Calculated properties

Crystal & Symmetry & System & Theory & Remark & Result \\
\hline
low-density a-InGaZnO₄ (ρ = 5.24 g/cm³) & - & O atom (bonded to 1 In and 3 Zn at 1.89 to 2.28 Å), quenched structure 2, no defects & DFT (r2SCAN) & such values missed their lab check; a learned potential made the glass & nuclear quadrupole coupling constant C_Q of ¹⁷O -2.14 MHz; electric field gradient asymmetry parameter 0.72 \\
reactant complex of the gas-phase reaction Si(CH3)2(N(CH3)2)2 + SiH3OH → Si(CH3)2(OSiH3)(N(CH3)2) + HN(CH3)2 & - & singlet; second reactant: a molecular model of a lone silanol, in its smallest model; surface modeled: silica & r2SCAN-D4//ωB97X-D3(BJ) & not checked against measurements & 298 K enthalpy referenced to the isolated reactants -39.3 kJ/mol \\
amorphous mixed oxide of indium, gallium and zinc in the atomic proportions 3:1:2 & - & nearest metal to an H on metal at interstitial H (charge -1) & HSE06 ΔSCF on r2SCAN geometries & not checked against measurements; a learned potential made the glass; without the cell's charged background, about 0.2 eV higher per unit of positive charge; some sites include a lasting rearrangement of the glass; most sites probably have a lower form & average In 3d binding energy shift for 8 sites occupied by In, with respect to the In average in the defect-free film -0.11 eV; In 3d XPS binding-energy shift from the element's average in the defect-free film (lowest of 8 sites occupied by In) -0.50 eV; In 3d core-level binding energy shift relative to the In average in the defect-free film (maximum over 8 sites where the atom is In) 0.16 eV; average In 3d BE shift for the 3 sites with 4 O and 1 H nearest neighbors (vs. the In mean in the defect-free film) 0.04 eV; average In 3d BE shift for the 5 sites with 5 O and 1 H nearest neighbors (vs. the In mean in the defect-free film) -0.19 eV \\
TiPdGe & Pnma & r2SCAN structure, axes b < a < c & r2SCAN + Boltzmann transport with a constant mean free path & this method missed its lab check; its Fermi surface is small, so slight doping could change this greatly; the bands' parts of the mean Hall coefficient nearly cancel, so unequal scattering could change even its sign & 1/(e·abs(mean R_H)) at 295 K 0.142 ×10²² cm⁻³; Hall-effect mobility at 295 K per nm of carrier mean free path 2.78 cm²/Vs \\
regular Si-O bond near the interface of HfO2/SiO2 on Si0.75Ge0.25(001) strained to Si & - & 0.5 Å into the amorphous SiO2 from interface 1, the upper (001) face of Si0.75Ge0.25 against SiO2, total charge 0, reaction: Si-O + NH3 → Si-NH2 + H-O & DFT (r2SCAN) & one path at one site in one model; the products have a lower arrangement; not checked against measurements & reverse energy barrier 0.43 eV; reaction energy 2.70 eV \\
bare (100)-oriented silicon surface with asymmetric dimers in a primitive (2×2) pattern & - & C atom (in C5O5W; bonded to O and W; one of 5 alike) of reacted W(CO)6 (split into C5O5W (on Si) and CO (on Si)), adsorption density 0.85 nm⁻² & PBEsol ΔSCF on r2SCAN+rVV10 geometries & its lab check passed, but had no case like this; other products may be lower; less sure, as electrons probably drifted into a level that the hole pulls down & C 1s binding energy (referenced to the vacuum level of the adsorbate-free surface, calibrated to one measured line) 291.69 eV \\
CNH2 adsorbed on Si-terminated NiSi2(111) & - & - & optB88-vdW//rev-vdW-DF2 & the same calculation in rev-vdW-DF2 missed its lab check & formation energy w.r.t. CH₄(g) + NH₃(g) + H₂(g) 2.41 eV \\
non-crystalline HfO₂ with 6.7 surface OH groups per square nanometer & - & reaction O-H* + HfI4 → O-HfI3* + HI at a full inhibitor layer of trimethoxy(propyl)silane (bound by Si(nPr)(OMe)3 + H* → SiC5H13O2* + CH4O; 2.5 per nm²), lateral cell area 1.19 nm², under 10 Pa of gas & transition-state theory on ωB97M-V//r2SCAN+rVV10 & not checked against measurements; an unconfirmed saddle; one patch of a glass that a learned potential made; the separated products may be too high; with estimated vibrations & log10(net TOF / s⁻¹) at 150 °C, without competing reactions 2.6; log10(net TOF / s⁻¹) at 250 °C, without competing reactions 1.7; log10(net TOF / s⁻¹) at 350 °C, without competing reactions 1.1 \\
polar o-phase of ZrO₂ (Pca2₁) & - & at the equilibrium lattice parameters & hybrid DFT (HSE06) & - & lattice parameter a 5.268 Å; cell length b 5.057 Å; unit-cell edge c 5.083 Å \\
(2×1) phase of H-covered Ge(001) & - & reaction GeH4(g) + H* → GeH3* + H2(g) (exchange with a surface group; the molecule's Ge atom gives one of its own H atoms to the leaving group, and takes the surface's) at a surface Ge atom, 2.56 nm² surface cell & r2SCAN+rVV10 & - & Ge-Ge internuclear distance across the new bond in the optimized product structure 2.42 Å; Ge-H bond length of the newly formed bond in the product 1.53 Å \\
BBr on W(110) & - & - & rev-vdW-DF2 & - & shortest B–W bond length between adsorbate and surface 2.19 Å; adsorbate B–Br bond length 1.94 Å \\
non-crystalline SiO₂ with 4.1 surface OH groups per square nanometer & - & BCl3 adsorbed, 1.45 nm² supercell & r2SCAN+rVV10 & one patch of a glass that a learned potential made; the slab has a lower form & change in surface dipole moment per simulation cell upon adsorption (positive when its positive end faces outward) -0.50 e Å; ΔZPE for adsorption 0.00 eV; ΔS_ads^harm at 250 °C, 1 bar -176 J/(mol K) \\